Simulation summary

Q: What does GGA-PBEsol give for the V_{Co}[0] defect (next to 4 Co, 1 Ir and 7 Ni) in Ni5Co6Ir (Cmmm, #65) (36-atom supercell)?
A: The density of states within about 0.4 eV of the Fermi level is 1.234 states/eV per atom, the spin polarisation near the Fermi level is -47.33 %, the net spin moment of the cell is 39.27 μB and the largest spin moment on one atom is 1.765 μB.

Task: estimate the PBEsol+D3 result for ZnCdSn2Sb4 (I-4) (remark: doubtful: it includes the strain energy of another functional's geometry).
Answer: energy of formation 0.01 eV/atom

Q: What does HSE06+D3(BJ) give for a vanadium-for-zirconium substitution (site 1 of 2) in Zr2Hf3Se6Te4 (P3m1, #156) (substitution level 1/6)?
A: The largest spin moment on one atom is 1.886 μB.

Q: What does GGA-PBEsol give for a Ru2BaGe2(010) slab (Fddd, #70) (film 10.5 angstroms in thickness)?
A: The work function is 3.94 eV.

Task: estimate the mBEEF result for the (110) surface of Sc2NiAl (P4/mmm) (11.3 Å film).
Answer: density of states within about 0.2 eV of the Fermi level 0.758 states/eV per atom

Task: estimate the GFN1-xTB (tight binding) result for the Sn_{Ge} defect (site 2 of 2) in Ge2Si5 (I-4m2, #119) (doped with 12.5% tin).
Answer: calculated widest gap near the Fermi level 0.294 eV and calculated gap between filled and empty levels 0.294 eV

Task: estimate the r²SCAN result for the Ba_{Sr} defect in MoSrF6 (P312, #149) (substitution level 1/6).
Answer: net spin moment of the cell 12 μB and largest spin moment on one atom 1.260 μB

Q: What does r²SCAN give for the Zn_{Ge} defect in Mo2W3Ge2Si8 (C2/m, #12) (substitution level 1/6)?
A: The density of states within about 0.4 eV of the Fermi level is 0.202 states/eV per atom.

Task: estimate the GGA-PBEsol result for a CoMn2V(110) slab (Fm-3m, #225) (film 6.0 angstroms in thickness) (remark: doubtful).
Answer: net moment 1.17 μB/atom

Q: What does r²SCAN give for AlAg8 (I4/mmm, #139)?
A: The volume is 17.0 Å³/atom.

Q: What does HSE give for the Hf_{Pd}[0] defect (site 2 of 4) in BiPd9Hf2 (P4/mmm, #123) (24-atom host supercell, chemical potentials taken from the elemental phases) (remark: doubtful: it includes the strain energy of another functional's geometry)?
A: The defect formation energy is 2.74 eV.

Task: estimate the HSE result for AlYO3 (R-3c, #167).
Answer: lattice constant a 5.253 Å and lattice constant c 12.62 Å